DFT results

1. Ge3Si (P3m1), neutral Ge vacancy (site 5 of 6), 32-atom cell, Ge-rich: PBEsol (remark: doubtful) formation energy 2.26 eV
2. LaYP2O8 (#119): PBEsol (remark: doubtful) electron effective mass m* 1.17 m_e